Formula	Symmetry	System	Functional	Remark	Result
monoclinic CdZn₃Hg₂S₅Se	Cm	(001) in-plane biaxial strain of +1.2%	PBEsol	-	lowest zone-center optical phonon frequency (negative if imaginary) 17.50 cm-1
orthorhombic MgSiN2	Pna21	+1.2% uniaxial strain along [100]	r2SCAN	-	lowest zone-center optical phonon frequency (negative if imaginary) 222.3 cm-1; average high-frequency dielectric constant 4.078; n_avg (long-wavelength limit, mean over directions) 2.019
monoclinic TiPtSSe₃	Pm	+1.5% (100) biaxial strain, out-of-plane dimension fixed	rVV10	-	lowest zone-center optical phonon frequency (negative if imaginary) 80.37 cm-1
tetragonal LaAs₂O₄Br	P4/mmm	-	CAM-B3LYP	-	lowest zone-center optical phonon frequency (negative if imaginary) -326.7 cm-1
triclinic Ba₂Ga₂TaNbO₁₀	P-1	(001) in-plane biaxial strain of -1.2%	r2SCAN	-	lowest zone-center optical phonon frequency (negative if imaginary) 70.78 cm-1; average high-frequency dielectric constant 4.221; n_avg (long-wavelength limit, mean over directions) 2.054
Lu2SbO2	I4/mmm	-	HSE06	-	lowest zone-center optical phonon frequency (negative if imaginary) 57.86 cm-1
rhombohedral LuAlB₂O₆	R-3	-	r2SCAN	-	lowest zone-center optical phonon frequency (negative if imaginary) 138.1 cm-1; isotropic average of the lattice thermal conductivity tensor at room temperature 12.96 W/m-K; 300 K lattice thermal conductivity (LTC) transverse to the c axis 13.53 W/m-K; lattice thermal conductivity κL along c at room temperature 11.82 W/m-K; average lattice thermal conductivity of the isotopically pure crystal at room temperature 13.05 W/m-K
monoclinic MgZn₄Se₃Te₂	Cm	(001) in-plane biaxial strain of -1%	r2SCAN	-	lowest zone-center optical phonon frequency (negative if imaginary) 48.99 cm-1; average high-frequency dielectric constant 6.464; n_avg (long-wavelength limit, mean over directions) 2.542
antiperovskite Mn₄N	Pm-3m	+1.5% [001] uniaxial strain, lateral dimensions fixed	PBEsol	doubtful	lowest zone-center optical phonon frequency (negative if imaginary) 97.90 cm-1
orthorhombic InAl₅As₆	C222	-	r2SCAN	-	lowest zone-center optical phonon frequency (negative if imaginary) 73.08 cm-1; isotropic average of the lattice thermal conductivity tensor at room temperature 30.20 W/m-K; average lattice thermal conductivity of the isotopically pure crystal at room temperature 30.26 W/m-K
tetragonal Hf₂TaNi	P4/mmm	-	PBEsol	-	lowest zone-center optical phonon frequency (negative if imaginary) 91.50 cm-1
tetragonal ScPtPdZn	I-4m2	-	PBEsol	-	lowest zone-center optical phonon frequency (negative if imaginary) 107.2 cm-1